{"compound": "monoclinic Ag6Se2F", "space_group": "C2/m", "method": "r2SCAN", "⟨V_Bader⟩(Ag) [Å3]": 17.4, "⟨V_Bader⟩(Se) [Å3]": 22.2, "⟨V_Bader⟩(F) [Å3]": 12.0}
{"compound": "orthorhombic CaZn2Ga", "space_group": "Amm2", "method": "r2SCAN", "⟨V_Bader⟩(Ca) [Å3]": 13.8, "⟨V_Bader⟩(Zn) [Å3]": 19.5, "⟨V_Bader⟩(Ga) [Å3]": 22.7}
{"compound": "hexagonal Sc4SnC2As", "space_group": "P-6m2", "method": "r2SCAN", "⟨V_Bader⟩(Sc) [Å3]": 10.5, "⟨V_Bader⟩(Sn) [Å3]": 33.3, "⟨V_Bader⟩(C) [Å3]": 18.1, "⟨V_Bader⟩(As) [Å3]": 26.8}
{"compound": "monoclinic Na2Pb3UTe6", "space_group": "C2/m", "method": "r²SCAN+rVV10", "⟨V_Bader⟩(Na) [Å3]": 10.1, "⟨V_Bader⟩(Pb) [Å3]": 27.6, "⟨V_Bader⟩(U) [Å3]": 23.4, "⟨V_Bader⟩(Te) [Å3]": 45.2}
{"compound": "cubic PdCuZn2", "space_group": "Fm-3m", "method": "r2SCAN", "⟨V_Bader⟩(Pd) [Å3]": 17.1, "⟨V_Bader⟩(Cu) [Å3]": 12.6, "⟨V_Bader⟩(Zn) [Å3]": 11.7}
{"compound": "monoclinic V2P2O7", "space_group": "C2/m", "method": "r²SCAN+U", "⟨V_Bader⟩(V) [Å3]": 11.0, "⟨V_Bader⟩(P) [Å3]": 2.6, "⟨V_Bader⟩(O) [Å3]": 13.7}
{"compound": "orthorhombic Sc6CoAg2", "space_group": "Amm2", "method": "r2SCAN", "⟨V_Bader⟩(Sc) [Å3]": 14.6, "⟨V_Bader⟩(Co) [Å3]": 31.1, "⟨V_Bader⟩(Ag) [Å3]": 34.6}
{"compound": "monoclinic Tl2GeS3", "space_group": "C2/m", "method": "r²SCAN+rVV10", "⟨V_Bader⟩(Tl) [Å3]": 28.3, "⟨V_Bader⟩(Ge) [Å3]": 13.0, "⟨V_Bader⟩(S) [Å3]": 27.2}
{"compound": "NiAs-type barium monoxide", "space_group": "P6_3/mmc", "method": "r2SCAN", "⟨V_Bader⟩(Ba) [Å3]": 24.6, "⟨V_Bader⟩(O) [Å3]": 16.5}
{"compound": "monoclinic RbYNiS3", "space_group": "P2_1/m", "method": "r²SCAN+rVV10", "⟨V_Bader⟩(Rb) [Å3]": 27.0, "⟨V_Bader⟩(Y) [Å3]": 14.3, "⟨V_Bader⟩(Ni) [Å3]": 12.2, "⟨V_Bader⟩(S) [Å3]": 31.3}
{"compound": "orthorhombic CrNi2Ir2", "space_group": "Immm", "method": "r2SCAN", "⟨V_Bader⟩(Cr) [Å3]": 8.9, "⟨V_Bader⟩(Ni) [Å3]": 10.3, "⟨V_Bader⟩(Ir) [Å3]": 16.4}
{"compound": "Zr3NiIr2InGa2", "space_group": "Amm2", "method": "r2SCAN", "⟨V_Bader⟩(Zr) [Å3]": 13.5, "⟨V_Bader⟩(Ni) [Å3]": 15.4, "⟨V_Bader⟩(Ir) [Å3]": 24.0, "⟨V_Bader⟩(In) [Å3]": 19.3, "⟨V_Bader⟩(Ga) [Å3]": 16.0}
{"compound": "monoclinic Na3UGe2Te6", "space_group": "C2/m", "method": "r²SCAN+rVV10", "⟨V_Bader⟩(Na) [Å3]": 10.2, "⟨V_Bader⟩(U) [Å3]": 22.0, "⟨V_Bader⟩(Ge) [Å3]": 20.1, "⟨V_Bader⟩(Te) [Å3]": 44.3}
{"compound": "monoclinic BP4S3Br3", "space_group": "P2_1/m", "method": "r²SCAN+rVV10", "⟨V_Bader⟩(B) [Å3]": 4.5, "⟨V_Bader⟩(P) [Å3]": 20.6, "⟨V_Bader⟩(S) [Å3]": 27.9, "⟨V_Bader⟩(Br) [Å3]": 35.3}
{"compound": "tetragonal AuAsTe2", "space_group": "P4/mmm", "method": "r²SCAN+rVV10", "⟨V_Bader⟩(Au) [Å3]": 22.9, "⟨V_Bader⟩(As) [Å3]": 21.4, "⟨V_Bader⟩(Te) [Å3]": 26.2}
{"compound": "orthorhombic CrCoRh", "space_group": "Cmcm", "method": "r2SCAN", "⟨V_Bader⟩(Cr) [Å3]": 10.2, "⟨V_Bader⟩(Co) [Å3]": 11.7, "⟨V_Bader⟩(Rh) [Å3]": 16.3}
{"compound": "trigonal Fr3NaCd2F9", "space_group": "P-3m1", "method": "r2SCAN", "⟨V_Bader⟩(Fr) [Å3]": 34.7, "⟨V_Bader⟩(Na) [Å3]": 8.5, "⟨V_Bader⟩(Cd) [Å3]": 13.4, "⟨V_Bader⟩(F) [Å3]": 15.1}
{"compound": "Ca3Zn2Ge4", "space_group": "C2/m", "method": "r2SCAN", "⟨V_Bader⟩(Ca) [Å3]": 14.2, "⟨V_Bader⟩(Zn) [Å3]": 17.2, "⟨V_Bader⟩(Ge) [Å3]": 28.3}
{"compound": "monoclinic MgAl2(PO4)3", "space_group": "Cc", "method": "r2SCAN", "⟨V_Bader⟩(Mg) [Å3]": 5.2, "⟨V_Bader⟩(Al) [Å3]": 3.5, "⟨V_Bader⟩(P) [Å3]": 2.7, "⟨V_Bader⟩(O) [Å3]": 18.9}
{"compound": "hexagonal Ti5Si3B", "space_group": "P6_3/mcm", "method": "r2SCAN", "⟨V_Bader⟩(Ti) [Å3]": 10.1, "⟨V_Bader⟩(Si) [Å3]": 20.8, "⟨V_Bader⟩(B) [Å3]": 12.7}
{"compound": "trigonal ScPt3Zn2", "space_group": "P-3m1", "method": "r2SCAN", "⟨V_Bader⟩(Sc) [Å3]": 9.2, "⟨V_Bader⟩(Pt) [Å3]": 20.3, "⟨V_Bader⟩(Zn) [Å3]": 10.8}
{"compound": "CrPaAsO6", "space_group": "P-31c", "method": "r²SCAN+U", "⟨V_Bader⟩(Cr) [Å3]": 7.8, "⟨V_Bader⟩(Pa) [Å3]": 15.4, "⟨V_Bader⟩(As) [Å3]": 9.1, "⟨V_Bader⟩(O) [Å3]": 12.0}
{"compound": "orthorhombic Sr3PbTe4", "space_group": "Pmmm", "method": "r²SCAN+rVV10", "⟨V_Bader⟩(Sr) [Å3]": 20.6, "⟨V_Bader⟩(Pb) [Å3]": 28.2, "⟨V_Bader⟩(Te) [Å3]": 50.4}
{"compound": "triclinic C14H11Br2N3O2", "space_group": "P-1", "method": "r²SCAN+rVV10", "⟨V_Bader⟩(C) [Å3]": 9.8, "⟨V_Bader⟩(H) [Å3]": 6.2, "⟨V_Bader⟩(O) [Å3]": 14.7, "⟨V_Bader⟩(N) [Å3]": 17.6, "⟨V_Bader⟩(Br) [Å3]": 35.7}